First-principles data

With MACE-MPA-0 (machine-learned potential), we obtain for a neutral Pb<sub>Te</sub> center in ordered PbSe<sub>0.5</sub>Te<sub>0.5</sub> (space group Pmmn) (32-atom cell, from the pure elements) a defect formation energy of 1.87 eV.
With MEAM (force field), we obtain for a neutral Vac<sub>Mn</sub> center (site 2 of 2) in Mn (manganese) (space group P6<sub>3</sub>/mmc) (36-atom cell, from the pure elements) a defect formation energy of 1.01 eV.
With DFT-r2SCAN, we obtain for a neutral Tl<sub>Cl</sub> center (site 2 of 2) in AgCuTl<sub>2</sub>Cl<sub>6</sub> (space group I4/mmm) (30-atom cell, from the pure elements) (remark: doubtful: the cell's symmetry or starting geometry may have kept it from a lower structure) a defect formation energy of 0.00 eV.
With DFT-r2SCAN, we obtain for a neutral He<sub>i</sub> center in ScHfIrCo (space group F-43m) (32-atom cell, from the pure elements) a defect formation energy of 4.08 eV.
With DFT-PBEsol, we obtain for a neutral Rh<sub>Pd</sub> center in RhPdCu<sub>6</sub> (space group P4/mmm) (32-atom cell, from the pure elements) a defect formation energy of 0.62 eV.
With DFT-PBEsol, we obtain for a neutral H<sub>i</sub> center in NaLi<sub>2</sub>AcP<sub>2</sub> (space group P-3m1) (54-atom cell, from the pure elements) a defect formation energy of 0.75 eV.
With r2SCAN+D3(BJ), we obtain for a neutral Sc<sub>Y</sub> center (site 3 of 3) in Y<sub>3</sub>Sc<sub>5</sub>N<sub>8</sub> (space group P2/m) (32-atom cell, from the pure elements) a defect formation energy of -0.53 eV.
With mBEEF, we obtain for a neutral Vac<sub>O</sub> center (site 1 of 3) in Y<sub>3</sub>O<sub>4</sub>Cl (space group Cmcm) (32-atom cell, from the pure elements) (remark: doubtful: it includes the strain energy of another functional's geometry) a defect formation energy of 7.19 eV.
With optB88-vdW, we obtain for a neutral Vac<sub>Bi</sub> center in HfZrBi (space group I4mm) (27-atom cell, from the pure elements) (remark: doubtful: it includes the strain energy of another functional's geometry) a defect formation energy of 2.85 eV.
With DFT-PBEsol, we obtain for a neutral Vac<sub>Lu</sub> center (8-fold site) in Lu<sub>5</sub>Si<sub>3</sub> (space group P6<sub>3</sub>/mcm) (32-atom cell, Lu-rich) a defect formation energy of 2.60 eV.
With r2SCAN-L, we obtain for a neutral Ga<sub>Mg</sub> center in Mg<sub>2</sub>Pt<sub>9</sub>Ga (space group P4/mmm) (24-atom cell, from the pure elements) (remark: doubtful: it includes the strain energy of another functional's geometry) a defect formation energy of 0.63 eV.
Calculations on a neutral S<sub>i</sub> center in Mg<sub>2</sub>In<sub>3</sub>MnS<sub>8</sub> (space group R-3m) (28-atom cell, from the pure elements) with DFT-PBEsol yield a defect formation energy of 0.94 eV.
With DFT-r2SCAN, we obtain for neutral interstitial vanadium in CsVI<sub>3</sub> (space group P6<sub>3</sub>/mmc) (30-atom cell, from the pure elements) (remark: not the ground state) a defect formation energy of 3.05 eV.
Calculations on a neutral Vac<sub>O</sub> center (next to 1 P) in SrBPO<sub>5</sub> (strontium borophosphate) (space group P3<sub>1</sub>21) (24-atom cell, from the pure elements) with MACE-MPA-0 (machine-learned potential) yield a defect formation energy of 4.54 eV.
With MACE-MPA-0 (machine-learned potential), we obtain for a neutral Pt<sub>Ta</sub> center in TaVPt<sub>6</sub> (space group P4/mmm) (32-atom cell, from the pure elements) a defect formation energy of 1.52 eV.
Calculations on a neutral Ta<sub>i</sub> center in TiHfTaSe<sub>6</sub> (space group P3m1) (36-atom cell, from the pure elements) with DFT-r2SCAN (remark: doubtful: it includes the strain energy of another functional's geometry) yield a defect formation energy of -0.60 eV.
Calculations on a neutral O<sub>i</sub> center in TlGeSbBr<sub>6</sub> (space group P312) (27-atom cell, from the pure elements) with DFT-HSE06 (remark: doubtful: it includes the strain energy of another functional's geometry) yield a defect formation energy of 3.15 eV.
Calculations on a neutral Ti vacancy in Zr2TiGe2 (space group P4/mbm) (30-atom cell, from the pure elements) with DFT-r2SCAN yield a defect formation energy of 2.50 eV.
Calculations on a neutral Vac<sub>Co</sub> center (next to 12 Co) in Co<sub>7</sub>Cu (space group Fm-3m) (32-atom cell, Cu-rich) with DFT-r2SCAN yield a defect formation energy of 1.59 eV.
With DFT-HSE06, we obtain for a neutral Vac<sub>Ag</sub> center (site 2 of 3) in LaAg<sub>6</sub>Al<sub>6</sub> (space group C2/m) (26-atom cell, from the pure elements) (remark: doubtful: it includes the strain energy of another functional's geometry) a defect formation energy of 1.07 eV.
Calculations on a neutral Ga<sub>i</sub> center in Ga<sub>4</sub>NP<sub>2</sub>As (space group P3m1) (32-atom cell, from the pure elements) with vdW-DF-C09 (remark: doubtful: it includes the strain energy of another functional's geometry) yield a defect formation energy of 1.41 eV.
Calculations on a neutral Ca interstitial in Ca2Mg5Y (space group I4/mmm) (32-atom cell, from the pure elements) with DFT (LDA) (remark: doubtful: it includes the strain energy of another functional's geometry) yield a defect formation energy of 0.99 eV.
With PET-OMAD-S (machine-learned potential), we obtain for a neutral Vac<sub>Y</sub> center in LaYBi (space group P4/nmm) (24-atom cell, from the pure elements) a defect formation energy of 0.57 eV.
Calculations on a neutral B interstitial in MgTi2Rh3 (space group P4/mmm) (24-atom cell, from the pure elements) with r2SCAN+SOC yield a defect formation energy of 1.54 eV.